crystal & space group & system & functional & remark & result \\
\hline
diamond cubic Si & Fd-3m, #227 & S–Pt defect pair (S_Si–Pt_Si), q = 0, S = 1, approx. C3v & HSE & the ground state is unsure; sensitive to the k-mesh & total platinum spin population 0.50 electrons; total sulfur spin population 0.05 electrons; total silicon spin population 1.46 electrons \\
otherwise uncovered germanium (001) surface with 2×1 periodicity & - & reaction PHC(CH3)3* → PC(CH3)3* + H* (decomposition of an adsorbed fragment; the group's H moves to a surface Ge atom that is bonded to its site, and its P atom bonds to a surface Ge atom that is bonded to its site) at neighbouring atoms of two dimers in one row (Ge-PHC(CH3)3 and Ge-H), in-plane supercell area 2.56 nm² & transition-state theory on HSE06-D3(BJ)//r2SCAN+rVV10 & r2SCAN+rVV10 missed its lab check on barriers & log₁₀ of the first-order rate constant for barrier crossing at 300 °C, in s⁻¹ 5.2; log₁₀ of the first-order rate constant for barrier crossing at 400 °C, in s⁻¹ 6.4; log₁₀ of the first-order rate constant for barrier crossing at 500 °C, in s⁻¹ 7.2 \\
O_i in a-Ga-Zn-O (Ga:Zn = 1:5) & - & at a site where it relaxes in charge state 0 to a peroxide ion, with O–Zn bonds of 2.02, 2.03 and 2.10 Å on one O and 1.96 and 2.16 Å on the other & HSE06 (relaxed in HSE06) & a learned potential made the glass; not checked against measurements, and a related check on crystals missed; the RPA puts such levels lower in energy; one site in one model; a lower form exists; includes a lasting rearrangement of the glass & (0/2-) CTL below the CBM 1.07 eV \\
amorphous GaZnO_x (Ga/Zn = 1/1) & - & O atom (bonded to 1 Ga and 2 Zn; 3.71 Å from the defect) at interstitial H (charge -1; as H on metal; nearest metals Zn at 1.7 Å, Zn at 1.7 Å, Zn at 3.2 Å, Ga at 3.3 Å and Ga at 3.3 Å) & r²SCAN & such values missed their lab check; a learned potential made the glass; usually not the lowest form at this charge & ¹⁷O quadrupolar coupling constant C_Q 5.70 MHz; quadrupolar asymmetry 0.57 \\